Computed values

* Ag₃Cr₂O₈ in #14: DFT-r2SCAN heat of formation -1.18 eV per atom
* Ti₂Ru₄AlSi in #123, (1 1 1) surface plane: DFT-r2SCAN work function 4.03 eV
* RbZr₂O₂N in #194: DFT-r2SCAN bulk modulus B 143 GPa
* RbLiO in #129: DFT-HSE06 calculated band-gap energy 3.60 eV
* KNaZnB₂O₅ in #2: DFT-r2SCAN calculated band-gap energy 4.44 eV
* CoPt₂ in #194: DFT-r2SCAN saturation magnetization 0.00 T, absolute value of the spin polarization at E_F 0.00 %, energy gain of the FM state over the most stable alternative spin configuration -8 meV per magnetic atom
* Ru₇IrB₁₆ in #44: DFT-r2SCAN bulk modulus B 297 GPa
* KNi₂O₄ in #166: r2SCAN+U heat of formation -1.13 eV per atom